Simulation summary

At the rev-vdW-DF2 level, the reaction SiF2I2* → SiFI2* + F* on Si-terminated tetragonal MoSi2(112) (remark: not checked against measurements) shows an energy of reaction with all species adsorbed separately of -1.34 eV.
According to r2SCAN+rVV10//rev-vdW-DF2, the reaction Ta(N(CH3)2)(NH)* → Ta(N(CH3)2)N* + H* on N-terminated ε-TaN(10-11) (remark: this method puts whole depositions too far uphill) has an energy of reaction with all species adsorbed separately of -0.83 eV.